DFT results

Ag1 Cu1 In1 Sn1 [#25] | PBEsol | ΔE_f: 0.10 eV atom⁻¹
Al3 Co2 Ti3 [#123] | PET-OMat-S (machine-learned potential) (remark: without LO-TO splitting) | top zone-centre optical mode: 341 cm-1
Li4 Mg1 P2 [#65] | r2SCAN+D3(BJ) | calculated E_g: 0.00 eV
Cu3Ag [P63/mmc] | MACE-MPA-0 (machine-learned potential) | volume: 13.6 Å³ per atom